Computed values

ordered NiP0.5As0.5 (P-6m2) was studied in rVV10 (remark: doubtful: it includes the strain energy of another functional's geometry), where its enthalpy of formation equals -0.20 eV per atom. ordered In0.5Al1.5O3 (R3) was studied in DFT (PBEsol), where its enthalpy of formation equals -2.68 eV per atom. SnGeSb4Te8 (Cm) was studied in rVV10, where its enthalpy of formation equals -0.14 eV per atom. NiRu3GeSi (Pmn21) was studied in MACE-MPA-0 (machine-learned potential), where its enthalpy of formation equals -0.28 eV per atom. InGa2Al2P5 (Pm) was studied in TPSS (remark: doubtful: it includes the strain energy of another functional's geometry), where its enthalpy of formation equals -0.44 eV per atom. Within MACE-MPA-0 (machine-learned potential), Nb4C3N (P-6m2) is found to have an enthalpy of formation of -0.40 eV per atom. Within DFT-LDA, AgNaTiO3 (C2/c) (remark: doubtful: it includes the strain energy of another functional's geometry) is found to have an enthalpy of formation of -2.07 eV per atom. Within PET-MAD-S 1.6 (machine-learned potential), Ga3P2N (Cc) is found to have an enthalpy of formation of -0.44 eV per atom. Within DFT (PBEsol), GaAlNP (P222_1) (remark: doubtful: it includes the strain energy of another functional's geometry) is found to have an enthalpy of formation of -0.51 eV per atom. Ni2B (I4/mcm) was studied in SevenNet-0 (machine-learned potential), where its enthalpy of formation equals -0.31 eV per atom. As measured, it has a formation enthalpy of -63.8 kJ/mol (tetragonal, 298 K). Within PBE+D2, Zn3S2Te (R3) (remark: doubtful: it includes the strain energy of another functional's geometry) is found to have an enthalpy of formation of -0.63 eV per atom. Within r2SCAN+rVV10, Cd3MgZn2Te6 (P31m) (remark: doubtful: it includes the strain energy of another functional's geometry) is found to have an enthalpy of formation of -0.58 eV per atom. SnPbSi3Ge5 (P1) was studied in PET-MAD-S 1.6 (machine-learned potential), where its enthalpy of formation equals 0.09 eV per atom. Within PET-OMAD-S (machine-learned potential), CuPt-ordered In0.5Ga0.5As (R3m) is found to have an enthalpy of formation of -0.23 eV per atom. Al6Ga2Te2Se3S3 (P3m1) was studied in PBE+D3(BJ), where its enthalpy of formation equals -0.59 eV per atom. Within DFT (PBEsol), YSc7In4N12 (I4mm) is found to have an enthalpy of formation of -1.25 eV per atom.